| compound | case | theory | remark | a_iso(¹¹⁹Sn) [MHz] | A_dip(¹¹⁹Sn) (A∥ = A_iso + 2A_dip) [MHz] |
|---|---|---|---|---|---|
| tetragonal rutile tin dioxide | Hg_Sn, charge +1, spin 1/2, about C2h symmetry, nucleus: Sn with 6 O at 2.03 to 2.07 Å, 2.04 Å from the atom with the most spin, mean of 2 alike | DD-PBE0 on HSE06 geometries | the isotropic part lacks core polarization | 145 | -2.50 |